Simulation summary

According to HSE06, GaAlB2Sb4 (space group Pmm2) (+3% biaxial strain in the (001) plane, other dimensions held) has a computed minimum direct band gap of 0.453 eV, a ΔE vs. the undeformed cell of 21.07 meV/atom and an average in-plane stress (σxx + σyy)/2 (tensile > 0) of 4.529 GPa.
According to LMBJ, MgCdZnSe3 (space group R3m) has a computed minimum direct band gap of 2.467 eV.
At the HSE06 level, Na2Li2CaP2 (space group R-3m) (-2.4% uniaxial strain along [1-100], other dimensions held) shows a computed minimum direct band gap of 2.029 eV.
At the HSE06+D3(BJ) level, ZrS₂ (space group R-3m) shows a computed minimum direct band gap of 2.295 eV.
At the MS1 level, Hf2SnS2Se4 (space group P3m1) (+3% biaxial strain in the (0001) plane, other dimensions held) shows a computed minimum direct band gap of 1.654 eV.
According to mBJ, SnSi₂Ge₃ (space group I-4m2) (+2% [001] uniaxial strain, lateral dimensions fixed) has a computed minimum direct band gap of 0.771 eV.
At the Hartree-Fock level, Cs2K2OBr2 (space group I4/mmm) shows a computed minimum direct band gap of 9.056 eV.
According to LDA+U, SrCoO₆Cl (space group P312) has a computed minimum direct band gap of 1.902 eV.